DFT results

An O atom (of a hydroxyl; neighbours Ga at 1.93 Å (which has 4 O), Zn at 2.03 Å (5 O); H at 0.968 Å; 0.97 Å from the defect) at interstitial H (charge -1; as a hydroxyl; nearest metals Ga at 2.4 Å, Zn at 2.5 Å, In at 3.1 Å, Ga at 3.4 Å and Zn at 3.6 Å) in underdense amorphous InGaZnO4 of density 5.53 g/cm³ was studied in LAK ΔSCF on r2SCAN geometries (remark: a learned potential made the glass; metals trap two of the electrons, and in HSE06 such forms are almost never as stable as charge +1; includes a lasting rearrangement of the glass; without the cell's charged background, about 0.2 eV higher per unit of positive charge), where its ΔEB(O 1s) with respect to the pristine-film O average equals 2.26 eV. Within rev-vdW-DF2//r2SCAN+rVV10, the reaction C3H8(g) → CH(CH3)2* + H* (dissociative adsorption; CH(CH3)2 goes to the Ga rest atom and H to the Ga adatom) at an adatom and the nearest rest atom (bare Ga and bare Ga) on clean Ga-adatom GaN(0001)-(2×2) surface (1.05 nm² cell) (remark: r2SCAN+rVV10 missed its lab check on barriers) is found to have an Ea from the adsorbed state of 1.50 eV, a ΔETS with reactants at infinite separation as reference of 1.21 eV, a reverse activation energy of 1.42 eV and an overall energy barrier (largest rise from any state to a later one) of 1.50 eV. Within LC-ωPBE-D3(BJ)/SMD//B3LYP-D4, HF2⁻ attack on a GeH2(SiH3)-SiH3 cluster representing SiGe with Ge–Si bond rupture in aqueous medium (3 further explicit waters, etchant at 1 mol/L, direct path with no adduct) (remark: this method missed its lab check; ωB97M-V's barriers for Ge and SiGe are far above those from measured etch rates) is found to have a Gibbs energy of activation at 25 °C taken as the largest increase from the reactants or any preceding minimum of 172.8 kJ mol⁻¹ and a common logarithm of the transition-state theory (TST) rate per bond per second in 1 molar etchant at 25 °C of -17.5. The adsorbed product of the step O-H* + SiMe3(NMe2) → O-SiMe3* + HNMe2 on hydroxylated monoclinic ZrO2(-111) surface (4.5 bridging OH/nm²) (coverage 0.75 per nm²) was studied in r2SCAN on r2SCAN+rVV10 geometries (remark: the product may have lower forms), where its adsorption-induced vacuum level shift ΔE_vac (relative to the surface without adsorbate) equals -0.15 eV.